Formula & Space group & Case & Functional & Work function [eV] \\
\hline
BaPSe$_{3}$ & No. 14 & (010) slab, 12.2 Å film & DFT (PBE) & 4.3 \\
NiSi & - & (001) film, about 14 Å thick, with Co for the outermost Ni & r2SCAN meta-GGA & 4.6 \\
IrCS$_{4}$ & No. 14 & (010) slab, 5.7 Å film & DFT (PBEsol) & 4.7 \\
Ti$_{4}$CN$_{3}$ & No. 12 & (010) slab, 7.5 Å film & DFT (PBEsol) & 3.4 \\
TiMoCo$_{2}$Si$_{2}$ & No. 31 & (100) slab, 3.6 Å film & revPBE & 4.2 \\
WMoGeSi$_{3}$ & No. 38 & (010) slab, 4.6 Å film & DFT (PBE) & 4.4 \\
AuBe & No. 198 & (001) slab, 11.6 Å film & DFT (PBE) & 4.2 \\
TiNbGe$_{4}$ & No. 22 & (110) slab, 4.3 Å film & r2SCAN meta-GGA & 4.4 \\